Simulation summary

| Compound | Space group | System | Theory | Result |
|---|---|---|---|---|
| GaCdON | Pmn2$_1$, no. 31 | - | r²SCAN | magnetic moment 0.0 μB/atom |
| calcium yttrium telluride (CaY$_2$Te$_4$) | C2/m, no. 12 | (31$\bar{1}$) surface | r²SCAN | surface energy 0.4 J/m2 |
| vanadium molybdenum silicide (VMo$_4$Si$_3$) | I4/mcm, no. 140 | - | G0W0 from r2SCAN | lifetime of electrons at 2 eV by G0W0 5.7 fs; inelastic mean free path of electrons at 2 eV by G0W0 1.3 nm; inelastic mean free path of electrons at 5 eV by G0W0 0.6 nm; lifetime of holes at 2 eV by G0W0 7.4 fs; inelastic mean free path of holes at 2 eV by G0W0 1.5 nm |
| defect chalcopyrite cadmium gallium sulfide | - | - | r²SCAN | formation energy -0.8 eV/atom |
| indium zirconium nitride (InZr$_3$N$_2$) | P6$_3$/mmc, no. 194 | gap: HSE06, wavelength: 193, period: 100, width: 30, height: 150 | Meep, on PBEsol | wire-grid extinction ratio at 193 nm 24.5 dB; wire-grid transmittance at 193 nm 29 % |
| GaAuTeS | Cc, no. 9 | - | r2SCAN+rVV10 | lattice thermal conductivity in its best direction at 300 K by the Boltzmann equation in r2SCAN 1.12 W/(m K) |
| lanthanum silver fluoride (LaAgF$_4$) | P$\bar{6}$, no. 174 | - | r²SCAN | density 6.12 g/cm³; energy above competing phases 17 meV/atom; cohesive energy 5.09 eV/atom |
| LuAM (LuAM) | - | - | r²SCAN | density 7.70 g/cm³; energy above competing phases 41 meV/atom; cohesive energy 7.00 eV/atom |